First-principles data

* a single Co adatom on Mo(110) with Si in a quarter of its top layer: r2SCAN+rVV10 (remark: functionals disagree on its spin; the added element's arrangement is assumed) energy change on exchange with a surface atom -0.210 eV
* SiO₂ (amorphous, Si:OH = 6:1, model formula Si₃₆O₇₅H₆), reaction Si-O + HF → Si-F + H-O of one molecule with one Si-O bond, lowest found in a search over such bonds: PBE0-D3(BJ) on r2SCAN+rVV10 geometries (remark: barely checked against measurements; the glass is a bond-switching model; probably about 0.2 eV too low, to judge by coupled cluster on molecules; the attacked bond doesn't fully break) transition-state energy (relative to the free gas and the empty glass) 0.60 eV
* surface reaction CHNH₂(a) → CHNH(a) + H(a) on the Si termination of HfSi(210) (unit cell axes b < c < a): harmonic transition-state theory on optB88-vdW//rev-vdW-DF2 (remark: the same calculation in rev-vdW-DF2 missed its lab check on barriers) log10 of the forward rate constant in s⁻¹ (200 °C) 0.1, log10 of the forward rate constant in s⁻¹ (300 °C) 2.4, log10 of the forward rate constant in s⁻¹ (400 °C) 4.0, log10 of the backward rate constant in s⁻¹ (300 °C, per site at unit coverages) 3.0
* F_Ti in Ti₅Si₃(0001) (Si/Ti-terminated, site depth 5.1 Å), F relaxes off the site: rev-vdW-DF2 (remark: this method missed its lab check on pure metals) substitution energy (F taken from gaseous HF minus ½ H2, Ti returned to solid Ti) 1.48 eV
* dissociative electron attachment to gas-phase NBr₂ yielding Br⁻ and NBr: CCSD(T)//ωB97X-D3(BJ) (remark: not checked against measurements) thermochemical threshold energy at 0 K -1.74 eV
* planar-constrained hexagonal h-GaN with 12.5% of the cations replaced by Zn and 12.5% by Ti, stress-free, one quasi-random Ga36Zn6Ti6N48 cell: r²SCAN (remark: the same calculation in HSE06 missed its lab check) computed band gap (counting any defect levels) 1.42 eV
* interstitial O in amorphous In-Ga-Zn-O with an In:Ga:Zn atomic ratio of 2:1:1, at a site where it rests at charge 0 as a peroxide ion, with O bonded to Zn at 2.06 Å, In at 2.18 Å, In at 2.40 Å, and O bonded to In at 2.16 Å, In at 2.19 Å, Zn at 2.28 Å: HSE06 (relaxed in HSE06) (remark: a learned potential made the glass; not checked against measurements, and a related check on crystals missed; the RPA puts such levels lower in energy; one site in one model) transition level below conduction band (0/-2) 0.83 eV
* HfO₂ (amorphous, 6.7 surface OH per nm²), Si atom (bonded to 2 N and 2 C) of intact adsorbed SiMe2(NMe2)2, coverage 0.84 per nm²: r2SCAN ΔSCF on r2SCAN+rVV10 geometries (remark: its lab check passed, but had no case like this; one small patch, and a learned potential made the glass) core-level Si 2p3/2 binding energy (from the vacuum level of the adsorbate-free surface, calibrated to one measured line) 105.57 eV
* gas-phase reaction VO(OtBu)3 → VO(OtBu)2 + OtBu: a collision-limit estimate on PBE0-D3(BJ) (remark: not checked against measurements) log10 of an upper bound on the high-pressure rate constant in s⁻¹ (200 °C) -16.4, log10 of an upper bound on the high-pressure rate constant in s⁻¹ (300 °C) -9.6, log10 of an upper bound on the high-pressure rate constant in s⁻¹ (400 °C) -4.9
* isolated slab with 8 metal-atom layers built from bulk ferroelectric Pca21 Hf₀.₅Zr₀.₅O₂ in the (110) orientation, polar axis c, Hf and Zr in alternate planes, with 3 HCl taken up on each face per 37 Å² cell: r2SCAN+rVV10 (remark: not checked against measurements) effective coordination number in cation layer 1 (counted from the surface, mean of both faces) 6.6, effective coordination number in cation layer 2 (counted from the surface, mean of both faces) 6.3, effective coordination number in cation layer 3 (counted from the surface, mean of both faces) 6.7, effective coordination number in cation layer 4 (counted from the surface, mean of both faces) 6.7
* bare W(110), reaction Mo(PhEt)2 → C16H19Mo* + H* (by C-H scission; Mo(PhEt)2 = bis(ethylbenzene)molybdenum) at a full inhibitor layer of 3-hexyne (bound by hexyne → C6H9* + ½ H2; 3.4 per nm²), less one molecule per cell,, 1.48 nm² cell, gas at 10 Pa: transition-state theory on optB88-vdW//r2SCAN+rVV10 (remark: not checked against measurements; a structure isn't fully relaxed; with estimated vibrations) log10 of the reaction probability per collision (250 °C) -1.9
* wurtzite Al0.67Sc0.33N with Zn on 4.17% of the cation sites and Ti on 4.17% of the cation sites, stress-free, one quasi-random Al28Sc16Ti2Zn2N48 cell, uniform polarization reversal through the layered hexagonal structure: r2SCAN+rVV10 (remark: not checked against measurements; probably an upper bound) switching barrier 59.1 meV per formula unit
* otherwise H-passivated Si(001)-(2×1) surface, band of the rock of CH3 bonded to Ge (2 modes per cell) at the reacting site after the step SiH3CH3(g) → SiH3* + CH3* (at neighbouring atoms of two dimers in one row (bare Ge and bare Ge)), 2.4 nm² cell: r2SCAN+rVV10 (remark: the product may have lower forms) harmonic wavenumber of the band's lowest mode 791 cm-1, harmonic wavenumber of the band's highest mode 795 cm-1
* SiH2(NEt2)2 adsorbed on α-quartz SiO2(0001) with 9.7 geminal silanols per nm², coverage 0.70 per nm², intact: RPBE-D3//r2SCAN+rVV10 (remark: the same calculation in r2SCAN+rVV10 missed its lab check) adsorption energy (negative if bound) -0.70 eV
* an extra N atom in amorphous WSi2, mean over cells, at the most stable site: r²SCAN (remark: a learned potential made the glass) distance from N to the nearest host atom 1.79 Å, coordination number of N 4
* PSG with a 1:8 P:Si atomic ratio (modeled as Si₃₂P₄O₇₄), reaction Si-O + HBr → Si-Br + H-O of one molecule with one Si-O bond, at one 1.63 Å bond picked for a low transition state, with the attacked Si bonded to 4 O, and the leaving O to 2 Si at an angle of 127° to the bond, in the product: r2SCAN+rVV10 (remark: the glass is a bond-switching model) Bader charge of the attacked Si 3.14 e, Bader charge of the leaving O -1.46 e, Bader charge of the molecule's Br -0.67 e, Bader charge of the transferred H 0.64 e
* In-Ga-Zn oxide (amorphous, 4:2:3 metal atomic ratio), Zn atom (bonded to 5 O; 3.16 Å from the defect) at an O vacancy (charge +2; the missing O was bonded to 2 In, 1 Ga and 1 Zn; nearest metals Ga at 2.0 Å, In at 2.1 Å, In at 2.5 Å, Zn at 2.6 Å and Zn at 3.2 Å): r²SCAN (remark: not checked against measurements; a learned potential made the glass; without the cell's charged background, about 0.2 eV higher per unit of positive charge; with the core hole its sign may differ) initial-state Zn 1s binding-energy shift (relative to its element's mean in the defect-free film) -0.13 eV, initial-state Zn 1s binding-energy shift (relative to the same atom without the defect) 0.00 eV
* gas-phase reaction NH3 + Si(OH)3(Si(OH)3) → SiH(OH)3 + Si(OH)3(NH2), second reactant: a molecular model of an oxygen vacancy, which is an Si-Si bond; surface modeled: silica: PBE0-D3(BJ) on a saddle from the learned potential OrbMol-v2 (remark: not checked against measurements; DFT didn't confirm this saddle) transition-state electronic energy relative to the separated reactants (singlet path, step 2 of 2) 46.1 kJ/mol
* aqueous conversion of [Co(NO3)2(H2O)3] (distorted pentagonal bipyramidal, quartet, ligand bound by 4 O) to [Co(NO3)2(H2O)3] (octahedral, quartet, ligand bound by 3 O), ligand, in any protonation state: nitrate: r2SCAN-D4/SMD//B3LYP-D4 with no outer waters (remark: not checked against measurements) standard Gibbs energy change at 25 °C 5.4 kJ/mol
* N_O in a-InGaZnO₄ (cooling rate 3 K/ps), at an O site originally bonded to Zn at 1.96 Å, Ga at 2.02 Å, In at 2.19 Å, In at 2.26 Å, Fermi level at the conduction band minimum, against ½N2 and ½O2: r²SCAN (remark: a learned potential made the glass; not checked against measurements, and a related check on crystals missed; one site in one model) formation energy (charge +1) 5.38 eV, formation energy (charge -1) 3.92 eV
* bare Pt(111), MoF6 adsorbed, 1.07 nm² cell, gas at 10 Pa: transition-state theory on r2SCAN+rVV10 (remark: a structure isn't fully relaxed; its electronic state is in doubt) log10 of the equilibrium fractional coverage by the intact molecule, ignoring reactions (250 °C) -5.6
* beta-trisilicon tetranitride, C-for-Si substitution paired with a H interstitial defect, charge 0, spin 1/2, about Cs symmetry, nucleus: Si with 4 N at 1.72 to 1.77 Å, 2.79 Å from the atom with the most spin, mean of 2 alike: r2SCAN on HSE06 geometries (remark: this charge is never the stable one; the isotropic part lacks core polarization) isotropic ²⁹Si hyperfine coupling a -2.80 MHz, axial ²⁹Si hyperfine coupling b (A∥ = a + 2b) -1.14 MHz
* hydroxylated monoclinic ZrO2(-111), with 4.5 bridging OH per nm², surface Zr atom (bonded to 6 O, and to F of the adsorbate; 1.7 Å below the adsorbate-free surface's top heavy atom; one of 3 alike) beside reacted NF3 (split into NO (with O from the slab, with no bond to the surface) and 3 × F (on Zr)), coverage 0.75 per nm²: r2SCAN+rVV10 (remark: other products may be lower) shortest bond length Zr-O 2.05 Å, longest bond length Zr-O 2.33 Å, bond length Zr-F (to the adsorbate) 2.00 Å
* bare (111)-oriented copper surface, ordered monolayer of the phosphonic acid C8H19O3P (R-PO(OH)2 → RPO3* + H2, R = octyl), 3.64 molecules per nm², 1 per cell: r2SCAN+rVV10 on rev-vdW-DF2 geometries (remark: not checked against measurements) reaction energy per molecule (from the uncoated surface and the gas, negative if favourable) -1.19 eV, work function of the uncoated surface 4.95 eV
* gas-phase electron–AlCl(PH₃) collision process yielding the Al(PH₃)⁺ fragment ion, a neutral Cl atom and 2 free electrons: B2GP-PLYP-D3(BJ)//ωB97X-D3(BJ) (remark: not checked against measurements) thermochemical threshold energy at 0 K 10.27 eV
* gaseous tetrakis(diethylamido)hafnium (Hf(NEt2)4), N atom (bonded to 2 C and Hf; one of 4 alike), isolated molecule: HSE06 ΔSCF on r2SCAN+rVV10 geometries (remark: its lab check passed, but lacked some of these elements) core-level N 1s binding energy (from the vacuum level, calibrated to one measured line) 402.58 eV, core-level N 1s binding-energy shift (relative to N bonded to 3 H in gaseous NH3) -2.94 eV
* In-Ga-Zn oxide (amorphous, 5:1:6 metal atomic ratio), O atom (neighbours Zn at 1.89 Å (which has 3 O), Zn at 2.03 Å (4 O), Zn at 2.05 Å (4 O), In at 2.08 Å (5 O); 3.24 Å from the defect) at an O vacancy (charge +1; the missing O was bonded to 1 In, 1 Ga and 2 Zn; nearest metals Zn at 1.8 Å, Zn at 1.8 Å, In at 2.6 Å, Ga at 2.9 Å and Zn at 3.5 Å): LAK on r2SCAN geometries (remark: not checked against measurements; a learned potential made the glass; it may ionize in a larger cell; this form is never the stable one in HSE06) isotropic ¹⁷O hyperfine coupling -38.9 MHz, principal ¹⁷O hyperfine value (smallest in size) -33.3 MHz, principal ¹⁷O hyperfine value (middle in size) -33.4 MHz, principal ¹⁷O hyperfine value (largest in size) -50.2 MHz
* AlCl₃ adsorbed on (110)-oriented, Al/Ni-terminated NiAl after predeposition of 12.8 Al atoms per nm², 0.94 nm² cell: optB88-vdW//rev-vdW-DF2 (remark: the same calculation in rev-vdW-DF2 missed its lab check on clean surfaces) adsorption energy (negative if bound) -1.72 eV, change in adsorption energy from the clean surface (positive if weaker) 0.01 eV
* amorphous In-Zn oxide (In:Zn = 2:1), In atom (bonded to 5 O at 2.05 to 2.23 Å), defect-free, quenched sample 2: r2SCAN with semicore states (remark: such values missed their lab check, which had only other elements; a learned potential made the glass; the sign means little, as η is near 1) quadrupole coupling C_Q of ¹¹⁵In -165 MHz
* NiSi [Pnma], randomly placed Si atoms on Ni sites, 6.2 per 100 lattice sites, or 12% of the Ni sites: LDA on PBEsol geometries (remark: a cell changed shape, which a film might not allow) density of states at the Fermi level 0.34 states/(eV atom)
* In-Ga-Zn oxide (amorphous, 2:3:1 metal atomic ratio), O atom (bonded to 1 In and 2 Ga at 1.86 to 2.15 Å), defect-free, quenched sample 2: r²SCAN (remark: such values missed their lab check; a learned potential made the glass) quadrupole coupling C_Q of ¹⁷O 5.16 MHz, field-gradient asymmetry η 0.29
* near-interfacial V_O defect with one S atom added, a-SiO₂ on a-InGaZnO₄, model #2, 1.3 Å into the amorphous InGaZnO4 from interface 2: TASK (remark: one site in one model; the glass itself may hold the carrier; includes a wider rearrangement of the stack; an unsure charge correction; its depth differs with its charge; the same calculation in HSE06 missed its lab check) transition level above valence band of amorphous InGaZnO4 (+4/+2) 0.76 eV